Simulation summary

N at the Σ5 (310)[001] symmetric tilt grain boundary in fcc Cu, solute in interstitial positions, 2.47 per nm² of boundary area by DFT-r2SCAN → shortest N-Cu distance 1.93 Å, Bader charge of the N solute -1.25 e, expansion normal to the boundary, relative to the clean one 0.16 Å